Computed values

* β-SiC, point defect $\mathrm{Co_{i}}$, charge +1, 2 unpaired electrons, no free-carrier scattering: HSE06 (partly with r2SCAN force constants) + T-matrix and Boltzmann transport (remark: the same calculation in r2SCAN missed its lab check on dopants that give free carriers; the defect's scattering is probably a little low; leaves out scattering by the defect's spin or reorientation; may not be converged in the phonon mesh; rough, as it's largely extrapolated to long waves; from a small supercell, whose images affect the defect strongly) lattice thermal conductivity at 300 K (1e21 defects/cm³) 80.6 W/(m K)